According to PBEsol, CuZr (space group Pm-3m) (+1% uniaxial strain along [110], other dimensions held) has a density of states within about 0.2 eV of the Fermi level of 1.358 states/eV per atom, a mean Fermi velocity of 3.026 10⁵ m/s, an energy relative to the unstrained cell of 0.831 meV/atom and a uniaxial stress, positive in tension of 1.737 GPa.

At the r²SCAN level, ThCrSe3 (space group Cmcm) shows a density of states within about 0.2 eV of the Fermi level of 0.423 states/eV per atom, a spin polarisation near the Fermi level of 69.05 % and a largest spin moment on one atom of 3.298 μB.

According to revPBE, Co3Pt2Ni3 (space group Pm) (+1.5% uniaxial strain along [010]) has a density of states within about 0.2 eV of the Fermi level of 1.145 states/eV per atom, a spin polarisation near the Fermi level of -71.16 % and a largest spin moment on one atom of 1.830 μB.

At the RPBE level, Hf2Ta3C5 (space group R-3m) (-0.5% uniaxial strain along [1-100]) shows a density of states within about 0.2 eV of the Fermi level of 0.256 states/eV per atom, an energy relative to the unstrained cell of 0.489 meV/atom and a uniaxial stress, positive in tension of -2.582 GPa.

According to PBE, HfWAlC (space group P-6m2) (at 8 GPa) has a density of states within about 0.2 eV of the Fermi level of 0.535 states/eV per atom.

According to RPBE, Nb3V3Sn2 (space group R32) has a density of states within about 0.2 eV of the Fermi level of 1.333 states/eV per atom.

When Pd (Fm-3m) is measured, the shear modulus is 43.6 GPa (fcc, 298 K, annealed), the Young's modulus is 115 GPa (fcc, 293 K, static), the C11 is 234.1 GPa (fcc, 0 K) and the C12 is 176.1 GPa (fcc, 0 K). According to PBEsol, Pd (space group Fm-3m) has a density of states within about 0.2 eV of the Fermi level of 2.148 states/eV per atom, a mean Fermi velocity of 2.949 10⁵ m/s, a shear modulus (Hill average) of 53.56 GPa, a Young's modulus (Hill average) of 148.0 GPa, an elastic constant C11 of 248.2 GPa and an elastic constant C12 of 187.3 GPa.

At the PBEsol level, Ba2NbTiO6 (space group P4/mmm) (+1% biaxial strain in the (110) plane) shows a density of states within about 0.2 eV of the Fermi level of 0.203 states/eV per atom, an energy relative to the unstrained cell of 2.644 meV/atom and a mean in-plane stress, positive in tension of 3.391 GPa.